Cu2MgGeO4 (space group P2/c)
functional: r²SCAN
bulk elastic modulus: 151 GPa

TiNiPd2 (space group P4/mmm)
functional: r²SCAN
bulk elastic modulus: 202 GPa

CaCoRuSi2 (space group P4/nmm)
functional: r²SCAN
bulk elastic modulus: 110 GPa

Ti4CN3 (space group Pm-3m)
functional: r²SCAN
bulk elastic modulus: 290 GPa

Sc6Nb3C8 (space group P-1)
functional: r²SCAN
bulk elastic modulus: 184 GPa

KNi2GaO6 (space group P-31m)
functional: r²SCAN+U
bulk elastic modulus: 69 GPa

BaHf2SnS6 (space group Pmc21)
functional: r²SCAN+rVV10
bulk elastic modulus: 43 GPa

CsTa3TeSe3S2 (space group Amm2)
functional: r²SCAN
bulk elastic modulus: 35 GPa

Na2ZrAl5Si2 (space group I4/mmm)
functional: r²SCAN+rVV10
bulk elastic modulus: 51 GPa

PuBO3 (space group R-3c)
functional: r²SCAN
bulk elastic modulus: 132 GPa

Cu7RuV8O32 (space group C2/m)
functional: r²SCAN+U+rVV10
bulk elastic modulus: 114 GPa

CsMgP (space group P4/nmm)
functional: r²SCAN
bulk elastic modulus: 22 GPa

Cr2RhPt2 (space group I4/mmm)
functional: r²SCAN
bulk elastic modulus: 207 GPa

Sr2LaAlO5 (space group Ima2)
functional: r²SCAN+rVV10
bulk elastic modulus: 112 GPa

La4PdCu2Si3HCl (space group R3m)
functional: r²SCAN
bulk elastic modulus: 66 GPa

KCuU2V2O12 (space group Pc)
functional: r²SCAN
bulk elastic modulus: 45 GPa

Ba4Ir3O12 (space group R-3m)
functional: r²SCAN
bulk elastic modulus: 66 GPa

KTaSe2 (space group P63/mmc)
functional: r²SCAN+rVV10
bulk elastic modulus: 70 GPa

LuRhO3 (space group R3c)
functional: r²SCAN
bulk elastic modulus: 181 GPa

Fe15Co12Cu2Ga3 (space group P4/mmm)
functional: r²SCAN
bulk elastic modulus: 188 GPa

LaIrO (space group Cmcm)
functional: r²SCAN
bulk elastic modulus: 96 GPa

Ca6Lu2O9 (space group P-3m1)
functional: r²SCAN
bulk elastic modulus: 127 GPa

Mg2Zn (space group I4/mcm)
functional: r²SCAN
bulk elastic modulus: 51 GPa

BiGaO4 (space group Cmmm)
functional: r²SCAN
bulk elastic modulus: 181 GPa

Au2Ti6N5 (space group R-3m)
functional: r²SCAN
bulk elastic modulus: 225 GPa

SrIn2O4 (space group Fd-3m)
functional: r²SCAN
bulk elastic modulus: 129 GPa

Na2SrGeSb2(PO4)6 (space group C2/c)
functional: r²SCAN
bulk elastic modulus: 58 GPa

Sc3Ti6C8 (space group P-31m)
functional: r²SCAN
bulk elastic modulus: 192 GPa

LiB2C2 (space group R-3m)
functional: r²SCAN+D4
bulk elastic modulus: 114 GPa

Mg14BeAl (space group P4/mmm)
functional: r²SCAN
bulk elastic modulus: 43 GPa

Ti2AgC (space group P-3m1)
functional: r²SCAN
bulk elastic modulus: 130 GPa

TiTaVCo3Ge2Bi (space group Cm)
functional: r²SCAN
bulk elastic modulus: 171 GPa